Calculated properties

At the optB86b-vdW level, an R-type MoSi2N4 bilayer with AbBcBbA BcCaCcB stacking (vertical pressure P_z = 8 GPa, site labels in bottom-up order, uppercase anions) (remark: not checked against measurements) shows an interlayer spacing between the facing atomic planes of 2.573 Å, an electrostatic potential step (vacuum above minus below) of 359.3 mV, an interlayer shear mode of rigid layers of 31.8 cm-1, an interlayer breathing mode of rigid layers of 62.7 cm-1 and a mean electrostatic potential at the upper layer's atoms minus the lower's of 350.9 mV. According to r2SCAN-D4//ωB97X-D3(BJ), the gas-phase dissociative ionization e⁻ + Pt(vtms)(CO)2 → Pt(CO)2 + SiMe3(vinyl)⁺ + 2 e⁻ (vtms: vinyltrimethylsilane) (remark: not checked against measurements) has a thermochemical threshold energy at 0 K of 10.20 eV. According to ωB97M-V//r2SCAN+rVV10, the reaction ScBr* + F* + SiBr4(g) → ScBr2* + SiFBr3(g) at a top Sc atom (originally bonded to 6 F) on ScF3(100) (6-fold coordinated site) (cell area 1.62 nm²) (remark: not checked against measurements) has a reaction energy of the ligand's uptake of -0.55 eV. According to DD-PBE0 on HSE06 geometries, a Zn-on-Al substitution adjacent to an Y-on-Al substitution in α-Al2O3 (charge +2, spin 3/2, about C1 symmetry, nucleus: Y with 8 O at 2.07 to 3.02 Å, part of the defect, 3.04 Å from the atom with the most spin) (remark: the ground state is unsure) has a net spin on the atom (in its Voronoi cell) of 0.010 electrons.